First-principles data

* In6GaP4As3 in R3m: PBEsol min. optical phonon freq. at Γ (imag. as negative) 27.53 cm^-1
* P2Se in P21/m, +0.75% biaxial strain in the (001) plane: rVV10 min. optical phonon freq. at Γ (imag. as negative) 59.43 cm^-1
* Ni3PtAl4 in Pmmm, on the lattice of Ru3PtAl4: r2SCAN min. optical phonon freq. at Γ (imag. as negative) 43.68 cm^-1
* La2PtPdP2 in P-6m2: PET-OMat-S (machine-learned potential) min. optical phonon freq. at Γ (imag. as negative) 61.35 cm^-1
* zinc-blende BeS in F-43m, -1% biaxial strain in the (110) plane: PET-MAD-S 1.6 (machine-learned potential) min. optical phonon freq. at Γ (imag. as negative) 574.8 cm^-1
* ilmenite-type MgSnO3 in R-3: LDA min. optical phonon freq. at Γ (imag. as negative) 153.7 cm^-1
* LaNiAs in P63/mmc: PBEsol min. optical phonon freq. at Γ (imag. as negative) 65.28 cm^-1
* MgGa2Se4 in R-3m, on the lattice of MgAl2Se4: vdW-DF3-opt2 min. optical phonon freq. at Γ (imag. as negative) 34.35 cm^-1
* SrCaAl2Si2O8F2 in C2, -2.25% biaxial strain in the (010) plane: PBEsol min. optical phonon freq. at Γ (imag. as negative) 66.91 cm^-1, average ε∞ 3.003, long-wavelength index of refraction (isotropic average) 1.733
* L10 AuCu in P4/mmm, -0.8% uniaxial strain along [001]: HSE06 min. optical phonon freq. at Γ (imag. as negative) 131.7 cm^-1
* 3R-MoSe2, +1.5% uniaxial strain along [1-100]: rVV10 min. optical phonon freq. at Γ (imag. as negative) 156.5 cm^-1
* Pt2Ag3 in Immm: r2SCAN min. optical phonon freq. at Γ (imag. as negative) 49.21 cm^-1
* CaAg2Ge2 in I4/mmm: WC min. optical phonon freq. at Γ (imag. as negative) 66.53 cm^-1
* LaPtCu2 in R3m: r2SCAN min. optical phonon freq. at Γ (imag. as negative) 73.79 cm^-1
* α-FeSi2, +2% uniaxial strain along [001]: HSE06 min. optical phonon freq. at Γ (imag. as negative) 229.1 cm^-1
* CdHgZn2Se4 in Cm, +1% uniaxial strain along [100]: PBEsol min. optical phonon freq. at Γ (imag. as negative) 24.29 cm^-1